First-principles data

MnCo7 (P4/mmm, no. 123) (-1% biaxial strain parallel to (110)) was studied in PBE, where its strain along the (110) plane normal equals 0.691 %.
Within r2SCAN, SrRuO3 (I4/mcm) (+0.5% biaxial strain in the (110) plane) is found to have a strain along the (110) plane normal of -0.305 %.
Within r2SCAN, Ba6SiGeO10 (I-42m) (-0.5% biaxial strain in the (110) plane) is found to have a strain along the (110) plane normal of 0.466 %.
Within PBEsol, Y3Si6N11 (P4bm, no. 100) (-1.5% biaxial strain parallel to (110)) is found to have a strain along the (110) plane normal of 0.522 %.
Within PBE, LaAgPbSb (P4/nmm) (+4.5% biaxial strain in the (110) plane) is found to have a strain along the (110) plane normal of -3.194 %.
HfZrNbN3 (I4mm, no. 107) (+2% biaxial strain parallel to (110)) was studied in r2SCAN, where its strain along the (110) plane normal equals -0.744 %.
LaCo2GeSi (I4mm, no. 107) (-1.5% biaxial strain parallel to (110)) was studied in PBE, where its strain along the (110) plane normal equals 1.224 %.
CdZn4S5 (I-4m2, no. 119) (+3% biaxial strain parallel to (110)) was studied in PBE, where its strain along the (110) plane normal equals -3.745 %.
Within LDA, InLiO (P4/mmm, no. 123) (+1.6% biaxial strain parallel to (110)) is found to have a strain along the (110) plane normal of -1.658 %.
Within PBEsol, La2NiTi3O10 (I-4m2, no. 119) (+3% biaxial strain parallel to (110)) is found to have a strain along the (110) plane normal of -2.004 %.
Within PBEsol, TiRuIrAl (P4mm) (+1.2% biaxial strain in the (110) plane) is found to have a strain along the (110) plane normal of -0.855 %.
Within PBEsol, Cs2Sn2Cl3Br3 (P4mm, no. 99) (+1.6% biaxial strain parallel to (110)) is found to have a strain along the (110) plane normal of -1.297 %.